Compound	Space group	Case	Functional	Result
MoAgCuTe4	P222	-	PBEsol+DMFT	highest long-lived on-site d-electron moment in the paramagnetic (PM) phase 0.042 μB; largest instantaneous d-shell magnetic moment 1.784 μB
MgRh2Al	Fm-3m	neutral Mg vacancy, 32-atom cell	PBEsol+DMFT	highest long-lived on-site d-electron moment in the paramagnetic (PM) phase 0.049 μB; largest instantaneous d-shell magnetic moment 1.104 μB
Ti2Pd2Ag	-	(100) film, about 15 Å thick (on the ordered crystal's own axes), with Ni for the outermost Pd	PBEsol+DMFT	highest long-lived on-site d-electron moment in the paramagnetic (PM) phase 0.589 μB; largest instantaneous d-shell magnetic moment 1.754 μB; mass enhancement factor 1.347
Pt3Fe	P4/mmm	Ga_{Pt} (site 2 of 2), 1 in 24	PBEsol+DMFT	highest long-lived on-site d-electron moment in the paramagnetic (PM) phase 2.901 μB; largest instantaneous d-shell magnetic moment 3.041 μB